crystal	symmetry	system	functional	remark	result
bixbyite In$_2$O$_3$	No. 206	H in an interstitial position complexed with F in an interstitial position, charge 0, atom: O with 1 H at 0.98 Å, 3 In at 2.13 to 2.25 Å, 1 F at 2.51 Å and 2 O at 2.64 to 2.65 Å, 1.0 Å from the defect	HSE06 ΔSCF on r2SCAN geometries	such values missed their lab check	E$_B$(O 1s) − E$_B$(O 1s, perfect crystal) 1.53 eV
SiO$_2$ on Si$_{0.75}$Ge$_{0.25}$(001) pseudomorphic to Si	-	Si dangling bond (backed by two Si and one Ge, a centre of the Pb family) near the interface, 0.9 Å into the Si0.75Ge0.25 from interface 1, total charge 0, reaction: Si• + HF → Si-F + H	r2SCAN+rVV10	one path at one site in one model; the released atom ends up bonded, not free; not checked against measurements	E$_a$ (forward) 1.44 eV
Si$_2$Ti	No. 70	interstitial Si, Si-Si dumbbell interstitial at an Si site, most stable configuration found, cell setting a < b < c	PBEsol + dilute-defect thermodynamics with r2SCAN vibrations	not checked against measurements	base-10 logarithm of the equilibrium number of defects per lattice site at 400 °C in the stoichiometric compound -17.3; lg c$_d$ at thermal equilibrium, 400 °C, +0.2 at.% Si off stoichiometry, c$_d$ per lattice site -12.1; lg c$_d$ at thermal equilibrium, 400 °C, +0.2 at.% Ti off stoichiometry, c$_d$ per lattice site -22.2
gaseous WOBr4	-	10 Pa in 100 Pa of N2	unimolecular rate theory on PBE0-D3(BJ)	the same calculation in ωB97M-V missed its lab check on main-group rates	log10(k$_{max}$ / s⁻¹) for total one-step unimolecular decomposition at 100 °C, with k$_{max}$ an upper bound -11.6; log10(k$_{max}$ / s⁻¹) for total one-step unimolecular decomposition at 200 °C, with k$_{max}$ an upper bound -6.0; log10(k$_{max}$ / s⁻¹) for total one-step unimolecular decomposition at 300 °C, with k$_{max}$ an upper bound -2.6; log10(k$_{max}$ / s⁻¹) for total one-step unimolecular decomposition at 400 °C, with k$_{max}$ an upper bound -0.4; lower bound on the temperature at which the total one-step unimolecular decomposition rate reaches 0.01 s⁻¹ 325 °C
alpha-quartz O$_2$Si	No. 154	C incorporated on the O sublattice, charge 0, spin 1, about C1 symmetry, nucleus: O with 2 Si at 1.61 to 1.62 Å, 2.78 Å from the atom with the most spin	r2SCAN on HSE06 geometries	-	quadrupolar coupling constant χ of oxygen-17 -4.90 MHz; local spin population from Voronoi analysis 0.040 electrons
gas-phase dissociative ionization e⁻ + InHMe2 → InMe2⁺ + H + 2 e⁻	-	-	r2SCAN-D4//ωB97X-D3(BJ)	not checked against measurements	thermochemical reaction threshold ΔE(0 K) 8.78 eV
Ru(0001) slab, initially bare, with S surface coverage of 15.9 atoms per square nanometre	-	A = 0.76 nm² per surface cell	r2SCAN+rVV10	a rebuilt layer, which a real surface needn't reach; from a provisional projection	ICOHP prior to modification, averaged over the intact Ru–Ru back bonds of a lifted surface Ru that ends up bound to 4 added S -1.50 eV; avg. ICOHP, intact back bonds to Ru (modified surface, lifted surface Ru bonded to 4 added S) -0.84 eV
monoclinic O$_2$Zr	-	Te incorporated on the O sublattice, at the O site with 3 Zr neighbors (average distance 2.09 Å), spin moment 1 μB in the +3 charge state and 0 μB in the +2 charge state, with the +3 charge state in a metastable structure	r2SCAN	it has rearranged away from the named sites; one charge is never the lowest (negative U); such values missed their lab check	Franck–Condon energy E$_{FC}$ in final charge state +3, from the ground-state geometry of initial charge state +2 0.81 eV; dimensionless Huang–Rhys coupling constant S for the defect relaxing in charge state +3 from its charge +2 geometry 19; effective phonon energy ħΩ in charge state +3, along the +3/+2 configuration coordinate 33 meV; Franck–Condon energy E$_{FC}$ in final charge state +2, from the ground-state geometry of initial charge state +3 0.86 eV; dimensionless Huang–Rhys coupling constant S for the defect relaxing in charge state +2 from its charge +3 geometry 21; effective phonon energy ħΩ in charge state +2, along the +3/+2 configuration coordinate 34 meV
MoI$_3$_ads on molybdenum (111)	-	-	optB88-vdW//rev-vdW-DF2	the same calculation in rev-vdW-DF2 missed its lab check on binding energies	harmonic free energy of adsorption at 10 Pa and 200 °C -6.80 eV; harmonic free energy of adsorption at 10 Pa and 300 °C -6.50 eV; harmonic free energy of adsorption at 10 Pa and 400 °C -6.21 eV
surface-bound CH$_2$CCH$_2$ on silicon-terminated tetragonal WSi$_2$(112)	-	-	r2SCAN+rVV10//rev-vdW-DF2	the same calculation in rev-vdW-DF2 missed its lab check on binding energies	harmonic free energy of adsorption at 10 Pa and 200 °C -0.85 eV; harmonic free energy of adsorption at 10 Pa and 300 °C -0.57 eV; harmonic free energy of adsorption at 10 Pa and 400 °C -0.30 eV
a-InGaZnO$_4$ (low density, 5.53 g/cc)	-	O atom (bonded to 1 In, 1 Ga and 1 Zn at 1.79 to 2.14 Å), quenched sample no. 8, free of defects	HSE06 on r2SCAN geometries	such values missed their lab check; a learned potential made the glass	¹⁷O quadrupole coupling constant (C_Q) 5.62 MHz
a 6-atom Mo cluster on monolayer 1T-SnS2	-	-	r2SCAN+rVV10	this method missed its lab check; reactions weren't searched for, so a lower one may exist	energy of the configuration with broken surface bonds relative to the lowest-energy intact one -7.96 eV
isolated slab with 6 metal-atom layers built from bulk P42/nmc Hf$_{0.5}$Zr$_{0.5}$O$_2$ in the (001) orientation	-	1 HCl adsorbed on each side of the slab per 26 Å² cell, Hf and Zr on alternating planes, indexed to a 3.6 × 3.6 × 5.2 Å bulk cell	LDA on r2SCAN+rVV10 geometries	not checked against measurements	energy of the parent bulk crystal relative to the bulk monoclinic (P21/c) phase 84.5 meV per cation
N_O defect in a-In-Ga-O (In/Ga = 1/2)	-	where the host O had one 1.78 Å bond to Ga and two bonds to In of 2.05 and 2.12 Å	DD-PBE0	a learned potential made the glass; not checked against measurements, and a related check on crystals missed; one site in one model	energy change on filling the oxygen vacancy from ½N$_2$ (charge 0 before and -1 after, Fermi level at the conduction band edge, negative if favourable) 0.48 eV; energy change on filling the oxygen vacancy from ½N$_2$ (charge +2 before and -1 after, Fermi level at the conduction band edge, negative if favourable) -1.94 eV
hydroxylated monoclinic HfO2(-111), with 2.3 terminal OH and 2.3 bridging OH per nm²	-	band of the antisymmetric C-H stretch of CH3 bonded to Si (6 modes per cell) at the reacting site after the step O-H* + SiMe3(NMe2) → O-SiMe3* + HNMe2, 1.3 nm² cell	rev-vdW-DF2	the product may have lower forms	d$_{avg}$ of the bonds involved in the stretching mode 1.103 Å
model 2 of the a-SiO$_2$/a-InGaZnO$_4$ interface with a nearby oxygen vacancy	-	site in the amorphous InGaZnO$_4$ film, 2.1 Å off interface 2, bonds to 1 gallium, 2 indium and 1 zinc	HSE06	one site in one model	M$_{tot}$ (spin) for charge state 0 0.00 μB; closest Ga···Zn approach across the vacancy at charge state 0 2.94 Å
3C-SiC:Sn (F-43m, [Sn] = 1.8×10²¹ cm⁻³, 3.7% of C sites)	-	periodic neutral impurities, r2SCAN lattice of the undoped host, spin-orbit coupling neglected	r2SCAN	not checked against measurements	number of itinerant carriers in the host bands per dopant 0.00
Al(111) slab, initially bare, with O surface coverage of 1.2 atoms per square nanometre	-	A = 0.83 nm² per surface cell	RPBE//r2SCAN+rVV10	r2SCAN+rVV10 missed its lab check on level shifts	WF 3.98 eV; Δφ vs. the unmodified surface -0.04 eV
transition state in the aqueous cleavage of the Sn-O bond of Sn(OH)3-OSn(OH)3 (a cluster model of SnO2) by acid hydrolysis with H3O⁺	-	no further explicit waters, etchant at 1 mol/L, hydrolysis; at this point: Sn-O breaks and H transfer	ωB97M-V/SMD//B3LYP-D4	-	Wiberg index of the scissile Sn–O bond to the leaving group 0.06; IAO charge on the central Sn atom 2.04 e; IAO atomic charge on the departing O atom -0.87 e
the reaction Ru(CO)3* → Ru(CO)2* + CO* on Al-terminated RuAl(100)	-	-	harmonic transition-state theory on r2SCAN+rVV10//rev-vdW-DF2	the same calculation in rev-vdW-DF2 missed its lab check on barriers	log10 k$_f$(200 °C) in s⁻¹ -6.0; log10 k$_f$(300 °C) in s⁻¹ -2.8; log10 k$_f$(400 °C) in s⁻¹ -0.5; common logarithm of the rate constant of the back reaction in s⁻¹ per site, at 300 °C and unit coverages 6.5
hydrolytic cleavage of the Ge–O bond in a Ge(OH)$_3$-OSi(OH)$_3$ cluster representing the oxide of SiGe in water	-	model with 3 extra explicit waters, reacting associatively in pure water	r2SCAN-D4/SMD//B3LYP-D4	this method missed its lab check; in ωB97M-V/SMD it lies below a neighboring minimum, so is no barrier from that side	ΔG$_{TS1}$ relative to the sum of the isolated reactants (Ge–O bond making, T = 25 °C) 15.2 kJ mol⁻¹; G(TS2, 2 H transfers) − G(separated reactants) at 25 °C 22.9 kJ mol⁻¹; ΔG(separated reactants → H-transfer TS3) at 25 °C 28.3 kJ mol⁻¹
O-covered Ir(111) (0.25 ML, fcc sites, 2×2)	-	Cl atom (in Cl2Si; bonded to Si, and to Ir of the surface) of reacted SiHCl3 (split into Cl2Si (on Ir and O), H (on O) and Cl (on Ir)), surface concentration Γ = 0.98 nm⁻²	PBEsol ΔSCF on r2SCAN+rVV10 geometries	its lab check passed, but had no case like this; other products may be lower	Cl 2p3/2 core-level binding energy relative to E$_F$ (calibrated against one experimental peak) 198.96 eV
an extra Cu atom in amorphous Ru72B28	-	relaxed from the largest voids, mean over sites	PBEsol on r2SCAN geometries	the same calculation in r2SCAN missed its lab check; a learned potential made the glass; single hops understate the barrier to diffusion	migration barrier of the lowest-energy single hop, relative to its starting site 1.82 eV
single gas-phase pair of neutral Au and Pb atoms	-	most stable electronic state found, E = 0 for the dissociated atoms	scalar-relativistic Hartree-Fock	not checked against measurements	interaction energy at a separation of 1 Å 407.7 eV; interaction energy at a separation of 1.1 Å 263.8 eV
the gas-phase reaction Rh(C2H4)2(acac) → Rh(C2H4)2 + acac	-	acac: acetylacetonate	optB88-vdW//PBE0-D3(BJ)	not checked against measurements	Δ$_r$H(298 K) 374.1 kJ mol⁻¹
the gas-phase reaction RhCl3 → RhCl2 + Cl	-	-	r2SCAN-D4//PBE0-D3(BJ)	not checked against measurements; a ground state's spin is unsure	Δ$_r$H(298 K) 231.7 kJ mol⁻¹
AuLi$_2$Sn	No. 216	r2SCAN-optimized geometry	LAK + Boltzmann transport with a constant mean free path	the same calculation in r2SCAN missed its lab check	apparent Hall density at T = 295 K based on the magnitude of the average R$_H$ 2.69 ×10²² cm⁻³; carrier Hall mobility normalised to a mean free path of 1 nm at 295 K 1.94 cm²/Vs
a-In-Zn-O (cation ratio In:Zn = 2:1)	-	Zn atom (bonded to 4 O at 1.87 to 2.33 Å), quenched sample no. 1, free of defects	HSE06 on r2SCAN geometries	such values missed their lab check; a learned potential made the glass	⁶⁷Zn quadrupole coupling C_Q (eQV_zz/h) 36.6 MHz
polar orthorhombic HfO$_2$ (space group 29) with a cation-site Ce fraction of 6.25%	-	ε = 0% (biaxial), (001) film, Hf$_{30}$Ce$_2$O$_{64}$ SQS supercell, uniform P reversal, spacer and polar layers trading places	LDA	not checked against measurements	barrier height for polarization switching 66.6 meV per formula unit; end-point energy difference of the switching path (final minus initial) at fixed dopant arrangement 0.0 meV per formula unit; spontaneous polarization P$_s$ (half the switched charge along c) 53.9 μC/cm2
Rh interstitial in a-Al$_2$O$_3$	-	net charge 0, mean of the cells	r2SCAN+rVV10 on r2SCAN geometries	not checked against measurements; a learned potential made the glass	energy barrier to migrate 10 Å from the most stable site 2.59 eV
Mo_3/β-Si$_3$N$_4$(0001) (bare surface)	-	most stable three-dimensional or standing geometry	r2SCAN+rVV10	the surface is metastable, as it has a lower form	min. d(Mo–Mo), intracluster 2.26 Å; distance to the nearest surface N atom 1.97 Å; Bader net charge on the supported cluster (positive = electron-deficient) 1.93 e; sum of the Hirshfeld spin moments of the cluster atoms 0.0 μB; E$_{adh}$ (vs. isolated cluster at its as-adsorbed geometry, positive if bound) 10.77 eV
gas-phase dissociative ionization e⁻ + Mo(EtCp)(CO)(NO) → Mo(EtCp)(NO)⁺ + CO + 2 e⁻	-	-	B2GP-PLYP-D3(BJ)//ωB97X-D3(BJ)	not checked against measurements; the double hybrid and the other functionals disagree	thermochemical reaction threshold ΔE(0 K) 9.34 eV